Simulation summary

We ran GGA-PBE on strontium scandium ruthenium oxide (Sr2ScRuO6) in P21/c and found that its ρ_calc is 5.36 g/cm3, its E_hull (compound itself excluded from the hull) is -47 meV per atom and its cohesive energy is 5.77 eV atom⁻¹.